DFT results

HfSiO4 in I41/amd, Ge on Hf's site, net spin 1 μB at charge -1 and 0 μB at charge -2 by HISS (remark: one charge is never the lowest (negative U); this method missed its lab check) -> (-/2-) CTL above the VBM 4.48 eV, (-/2-) CTL below the CBM 3.73 eV
Si2CN4 in Aea2, Nb on C's site by r²SCAN with HSE06 band edges (remark: less sure for a partly filled d or f shell; an unsure finite-size correction; the carriers may be the host's own; a charge may not be stable; the host's gap may be too narrow; this method missed its lab check) -> (2-/3-) CTL above the VBM 4.52 eV, (2-/3-) CTL below the CBM 1.25 eV